Simulation summary

Calculations on a (100) slab of Zn3Pd in I4/mmm (t_film = 9.2 Å) with LDA yield a N(E) within ~0.2 eV of E_F of 0.316 states/eV per atom. Calculations on Pt2RhGe4 in C2/m with r2SCAN yield a shortest interatomic distance of 2.498 Å. With PBEsol, we obtain for a (100) slab of NiDy2BaO5 in Immm (t_film = 5.6 Å) a largest local magnetic moment (spin contribution) of 4.946 μ_B. Calculations on a (110) slab of HfS in I41md (t_film = 11.9 Å) with BEEF-vdW (remark: doubtful: it includes the strain energy of another functional's geometry) yield a surface energy γ of 1.64 J m⁻².